{"compound": "Ag3Bi3MnSe8", "space_group": "R-3m", "method": "r²SCAN+rVV10", "Ag root mean square displacement (1D RMSD) at 298 K [Å]": 0.134, "Bi root mean square displacement (1D RMSD) at 298 K [Å]": 0.113, "Mn root mean square displacement (1D RMSD) at 298 K [Å]": 0.109, "Se root mean square displacement (1D RMSD) at 298 K [Å]": 0.125}
{"compound": "TiMnCoSn", "space_group": "F-43m", "method": "r2SCAN", "Ti root mean square displacement (1D RMSD) at 298 K [Å]": 0.101, "Mn root mean square displacement (1D RMSD) at 298 K [Å]": 0.116, "Co root mean square displacement (1D RMSD) at 298 K [Å]": 0.126, "Sn root mean square displacement (1D RMSD) at 298 K [Å]": 0.110}
{"compound": "NdNi2Ge2", "space_group": "I4/mmm", "method": "r2SCAN", "Nd root mean square displacement (1D RMSD) at 298 K [Å]": 0.076, "Ni root mean square displacement (1D RMSD) at 298 K [Å]": 0.101, "Ge root mean square displacement (1D RMSD) at 298 K [Å]": 0.087}
{"compound": "CaMgIn2", "space_group": "Fm-3m", "method": "r2SCAN", "Ca root mean square displacement (1D RMSD) at 298 K [Å]": 0.140, "Mg root mean square displacement (1D RMSD) at 298 K [Å]": 0.136, "In root mean square displacement (1D RMSD) at 298 K [Å]": 0.140}
{"compound": "ZrTiAs", "space_group": "I4/mmm", "method": "r2SCAN", "Zr root mean square displacement (1D RMSD) at 298 K [Å]": 0.062, "Ti root mean square displacement (1D RMSD) at 298 K [Å]": 0.068, "As root mean square displacement (1D RMSD) at 298 K [Å]": 0.062}
{"compound": "GaAl3P4", "space_group": "P-43m", "method": "r2SCAN", "Ga root mean square displacement (1D RMSD) at 298 K [Å]": 0.084, "Al root mean square displacement (1D RMSD) at 298 K [Å]": 0.083, "P root mean square displacement (1D RMSD) at 298 K [Å]": 0.078}
{"compound": "ScRhSi2", "space_group": "Pnma", "method": "r2SCAN", "Sc root mean square displacement (1D RMSD) at 298 K [Å]": 0.070, "Rh root mean square displacement (1D RMSD) at 298 K [Å]": 0.060, "Si root mean square displacement (1D RMSD) at 298 K [Å]": 0.069}
{"compound": "10H-SiC", "space_group": "P3m1", "method": "r2SCAN", "Si root mean square displacement (1D RMSD) at 298 K [Å]": 0.049, "C root mean square displacement (1D RMSD) at 298 K [Å]": 0.054}